Simulation summary

bare Mo(110) versus dried amorphous SiO2, with strained, exposed Si and 1.4 free OH per nm², initial uptake of MoCl5 after the inhibitor (dimethylamino)trimethylsilane (100 Pa; a full layer wherever it stays), p_precursor = 10 Pa by transition-state theory on optB88-vdW//r2SCAN+rVV10 (no better than guessing on published processes) (remark: r2SCAN+rVV10 missed its lab check on sticking probabilities; first steps on ideal surfaces, not a film's selectivity; one patch of a glass that a learned potential made; the limits are for a further step that takes 1 s or no time; the slab has a lower form; this approach missed its lab check on selectivity; uptake on Mo(110) may be too high) => lower limit of log10 of the uptake rate on Mo(110) over that on dried SiO2 (400 °C) 5.8, lower limit of log10 of the uptake rate on Mo(110) over that on dried SiO2 (550 °C) 5.7, upper limit of log10 of the uptake rate on Mo(110) over that on dried SiO2 (400 °C) 8.9, upper limit of log10 of the uptake rate on Mo(110) over that on dried SiO2 (550 °C) 10.4